Calculated properties

| compound | symmetry | case | theory | remark | result |
|---|---|---|---|---|---|
| substitutional N at the O site in amorphous InGaZnO4 | - | for E_F at the conduction band minimum and ½N2 and ½O2 reservoirs, at the oxygen site formerly bound to gallium at 1.89 and 1.89 Å and indium at 2.20 Å | HSE06 | a learned potential made the glass; not checked against measurements, and a related check on crystals missed; a single hole may be bound too weakly; one site in one model | formation energy in charge state 0 4.45 eV |
| bare Cu(111) surface | - | reaction thiophene → C4H4S* (with its ring open), 0.88 nm² supercell | optB88-vdW//r2SCAN+rVV10 | r2SCAN+rVV10 missed its lab check on barriers | activation barrier relative to the adsorbed state 0.98 eV; apparent activation energy relative to the separated reactants 0.34 eV |
| gaseous HfF(NMe2)2 | - | name: bis(dimethylamido)fluorohafnium | PBE0-D3(BJ)//ωB97X-D3(BJ) | not checked against measurements | vertical IE 6.18 eV; adiabatic ionization energy 5.98 eV; electron affinity (vertical) 0.27 eV; EA_adiab 0.29 eV; vertical detachment energy (VDE) of the anion 0.41 eV |
| gaseous MoCl(OEt) | - | name: chloro(ethoxo)molybdenum | ωB97X-D3(BJ) | - | Hirshfeld charge of the molybdenum atom 0.49 e; Hirshfeld charge of the chlorine atom -0.30 e; Hirshfeld fragment charge of the ethoxido ligand -0.19 e; Hirshfeld spin population on the Mo atom 3.72; Hirshfeld spin population on the Cl atom 0.13; OEt Hirshfeld spin population 0.15 |
| elemental silicon (Si) | Fd-3m, No. 227 | primary knock-on silicon atom, PKA coordinated by 4 Si, 144-atom supercell, 0 K, recoil direction [-1 0.03 0.54], 40° from the direction to a bonded neighbor, impact parameter 1.1 Å with the Si atom 3.7 Å ahead, single trajectory, PKA energy 24.8 eV | r2SCAN | not checked against measurements | max. PE over trajectory frames (perfect lattice taken as zero) 20.45 eV |
| the reaction Ta(NH)Cl4* → Ta(NH)Cl3* + Cl* on N-terminated ε-TaN(10-11) | - | - | harmonic transition-state theory on r2SCAN+rVV10//rev-vdW-DF2 | the same calculation in rev-vdW-DF2 missed its lab check on barriers; a bond is so stretched that an adsorbate may be little more than its pieces; the path may not begin at the reactant's pose | log10 of the rate constant of the forward reaction in s⁻¹ at 200 °C 11.7; log10 of the rate constant of the forward reaction in s⁻¹ at 300 °C 11.8; log10 of the rate constant of the forward reaction in s⁻¹ at 400 °C 11.9 |
| single Ru atom on free-standing 1H-MoS2 monolayer with a double O_S substitution at one S column | - | - | RPBE on r2SCAN+rVV10 geometries | the same calculation in r2SCAN+rVV10 missed its lab check; a site away from the opening is lower | E_sheet + E_free atom − E_sheet+atom at the most stable site 1.81 eV; energy relative to an adatom on the pristine sheet at its deepest site 0.45 eV |
| rutile-structured TiO2 with Ti-site Zr substitution (1 in 8 f.u.) | - | (101) layer strained to match IrO2 in plane, space group P-1, indexed on the ideal rutile cell, single domain, fixed lattice vectors, 0 K | LDA | the same calculation in r2SCAN+rVV10 missed its lab check; a very soft mode makes the permittivity uncertain normal to the film; for one orientation of the dopants; its symmetry isn't settled; undoped rutile TiO2 comes out much too soft | lower bound on the mean static permittivity 210; lower bound on the static permittivity normal to the film 320; lower bound on the static permittivity along a 280; static relative permittivity along the b axis 170; static dielectric constant along c 257 |
| amorphous In-Ga-O with In:Ga = 3:1 | - | O atom (bonded to 1 In and 2 Ga; 3.01 Å from the defect) at an O vacancy holding one H (charge +1; as H on metal; the missing O was bonded to 1 In and 2 Ga; nearest metals Ga at 2.1 Å, In at 2.3 Å, Ga at 2.7 Å, Ga at 3.3 Å and In at 3.5 Å) | LAK on r2SCAN geometries | such values missed their lab check; a learned potential made the glass | ¹⁷O quadrupole coupling constant (C_Q) 3.40 MHz |
| N-for-O substitution in amorphous In-Ga oxide with 1 In to every 1 Ga | - | for E_F at the conduction band minimum and ½N2 and ½O2 reservoirs, at the oxygen site formerly bound to gallium at 1.84 and 1.84 Å and indium at 2.18 Å | r2SCAN | a learned potential made the glass; not checked against measurements, and a related check on crystals missed; a single hole may be bound too weakly; one site in one model | formation energy in charge state 0 4.46 eV |
| H interstitial near the SiO2/Si(001) interface (model 2) | - | interface 2, 0.1 Å deep in Si, 2 bonded Si neighbours when charged +1, 1 when charged -1 | HSE06 | one site in one model; includes a wider rearrangement of the stack; this method missed its lab check | (+1/0) charge transition level above the Si VBM 0.94 eV; E_CBM(Si) − ε(+1/0) 0.18 eV; +1/0 trap level above the valence band edge of amorphous SiO2 4.67 eV; (+1/0) charge transition level below the CBM of amorphous SiO2 2.80 eV |
| (101) surface of α-cristobalite SiO2 with a single-silanol density of 4.9 nm⁻² | - | etch step (*CH2)(*O)2SiF + HF(g) + NH3(g) → (*CH2)(*O)SiF2 + *OH + NH3(g) (HF breaking the Si-O back bond, with NH3 as the proton's relay; CH2 in place of one of the site's O neighbours), 1.63 nm² surface cell | RPBE//r2SCAN+rVV10 | r2SCAN+rVV10 missed its lab check on barriers; a better way to the gas may need less; a lower adsorbed state, with the proton already passed, may exist | ΔE_overall (maximum of later-state minus earlier-state energy, incl. desorption) 1.58 eV |
| amorphous indium gallium zinc oxide with an atomic ratio of In:Ga:Zn = 4:1:1 | - | Zn atom (bonded to 4 O; 2.36 Å from the defect) at an O vacancy (charge 0; the missing O was bonded to 1 In, 1 Ga and 2 Zn; nearest metals Ga at 1.6 Å, In at 1.7 Å, Zn at 2.4 Å, Zn at 2.5 Å and Zn at 3.5 Å) | LAK on r2SCAN geometries | such values missed their lab check; a learned potential made the glass; the sign means little, as η is near 1 | ⁶⁷Zn quadrupole coupling constant (C_Q) 26.7 MHz |
| Pd2Si | P-62m | free-standing 0.32 nm thick (11-20) film, 5 atomic layers, unlike faces with the top one Pd-terminated and cut 0.44 Å above the next Pd layer, 300 K, current along [1-100] | PBEsol on rescaled r2SCAN geometries | not checked against measurements | width-normalized ballistic conductance at ΔE_F = -0.2 eV 1.61 G₀/nm; width-normalized ballistic conductance at ΔE_F = -0.1 eV 1.55 G₀/nm; width-normalized ballistic conductance at ΔE_F = +0.1 eV 2.25 G₀/nm; width-normalized ballistic conductance at ΔE_F = +0.2 eV 2.65 G₀/nm |
| gas-phase dissociation SiPhCl3⁺ → SiCl3⁺ + Ph | - | - | ωB97M-V//ωB97X-D3(BJ) | not checked against measurements | energy change on dissociation at 0 K 2.95 eV |
| gas-phase DEA reaction CdI2 + e⁻ → CdI + I⁻ | - | - | CCSD(T)//ωB97X-D3(BJ) | not checked against measurements | 0 K thermochemical threshold energy -0.11 eV |
| O vacancy near the interface of HfO2/SiO2 on Si(110) | - | 0.6 Å into the amorphous SiO2 from interface 2, the first interface of SiO2 with HfO2, at a site bonded to 2 Hf + 1 Si, Fermi level at the VBM of Si, against O2 molecules | r2SCAN | one site in one model; not converged with the cell's size; not checked against measurements | defect formation energy in charge state +2 4.69 eV; defect formation energy in charge state +1 5.78 eV |
| hydroxylated anatase TiO2(001) (4.7 terminal OH nm⁻²) after exchange of 4.7 OH nm⁻² for F | - | reaction OH(surface) + HF(g) → F(surface) + H2O(g), 1.28 nm² surface cell | RPBE//r2SCAN+rVV10 | not checked against measurements | average ΔE of reaction over the coverage range from zero to the present coverage -0.46 eV; mean reaction energy between 3.1 nm⁻² and this coverage -0.36 eV |
| an isolated pair of neutral N and Ne atoms | - | lowest electronic state found, spin-unrestricted | scalar-relativistic CCSD(T) | unlike r2SCAN's | difference between the numbers of majority- and minority-spin electrons at 0.7 Å 3 |
| Ge(100)-(2×1), with one H on each dimer atom | - | etch step (*Ge)2(*GeH)GeH + H2O(g) → (*Ge)2GeH(OH) + *GeH2 (H2O breaking the Ge-Ge dimer bond), 1.28 nm² cell | transition-state theory on RPBE//r2SCAN+rVV10 | r2SCAN+rVV10 missed its lab check on barriers | log₁₀ of the barrier-crossing rate (s⁻¹ per free site) from the gas phase at 25 °C and 1 Torr -20.1; log₁₀ of the barrier-crossing rate (s⁻¹ per free site) from the gas phase at 250 °C and 1 Torr -10.1; log₁₀ of the barrier-crossing rate (s⁻¹ per free site) from the gas phase at 600 °C and 1 Torr -4.6 |
| AlN | P63mc | Ga on Al's site at the threading mixed (a+c) dislocation, Burgers vector 1/3⟨11-23⟩, line along [0001], glide plane (1-100), lowest core structure found, one defect per 10.0 Å of line | r2SCAN | - | nearest-neighbor distance of Ga in bulk, q = 0 1.94 angstrom; Lowdin charge of Ga, bulk defect in charge state 0 0.85 e; ΔV_rel (bulk, q = 0) 1.9 Å^3 |
| the gas-phase reaction SiMe(NMe2)3 + HF → SiMeF(NMe2)2 + HNMe2 | - | - | ωB97M-V//PBE0-D3(BJ) | not checked against measurements; the barrier from the reactants' complex may be much higher | enthalpy of activation, ΔH‡, at T = 298 K for a single step, with separated reactants as the zero of enthalpy 16.2 kJ/mol; single-step activation free energy from separated reactants at 298 K and 1 bar 65 kJ/mol; single-step activation free energy from separated reactants at 500 K and 1 bar 97 kJ/mol; single-step activation free energy from separated reactants at 700 K and 1 bar 130 kJ/mol |
| reaction Ti(CH3CH(CH3)O)4* → Ti(CH3CH(CH3)O)3* + CH3CH(CH3)O* on Al-terminated γ-TiAl(110) | - | - | r2SCAN+rVV10//rev-vdW-DF2 | this method puts whole depositions too far uphill; the slab's lower magnetic state isn't used | reaction energy relative to isolated adsorbed species, without coadsorbate interactions 0.29 eV |
| HiPr-amd adsorbed on Si-terminated NiSi2(111) | - | HiPr-amd: N,N'-diisopropylacetamidine | optB88-vdW//rev-vdW-DF2 | the same calculation in rev-vdW-DF2 missed its lab check on binding energies | ΔG of adsorption at 200 °C and a pressure of 10 Pa, harmonic adsorbate model 0.00 eV; ΔG of adsorption at 300 °C and a pressure of 10 Pa, harmonic adsorbate model 0.31 eV; ΔG of adsorption at 400 °C and a pressure of 10 Pa, harmonic adsorbate model 0.61 eV |